Calculated properties

r²SCAN gives a Si dangling bond (backed by three O) with added H near the interface of SiO2 on Si(001) (model 2) (at a depth of 2.6 Å in amorphous SiO2 from interface 1) (remark: one site in one model; this method missed its lab check) a length of the Si-H bond, charge 0 of 1.465 Å, a harmonic Si–H stretching wavenumber in charge state 0 of 2322 1/cm, an anharmonic Si–H stretch-mode frequency at charge state 0 of 2260 1/cm, a harmonic Si–deuterium stretch wavenumber, q = 0 of 1671 1/cm and an anharmonic Si-D stretch wavenumber at charge state 0 of 1639 1/cm.
r²SCAN predicts that an extra H atom at the dangling bond of a Si atom bound to three C atoms in the vicinity of the SiO2/4H-SiC(11-20) interface (interface 2, 0.8 Å inside the 4H-SiC) (remark: one site in one model; this method missed its lab check) has a length of the Si-H bond, charge 0 of 1.463 Å, a harmonic Si–H stretching wavenumber in charge state 0 of 2361 1/cm, an anharmonic Si–H stretch-mode frequency at charge state 0 of 2307 1/cm, a harmonic Si–deuterium stretch wavenumber, q = 0 of 1698 1/cm and an anharmonic Si-D stretch wavenumber at charge state 0 of 1671 1/cm.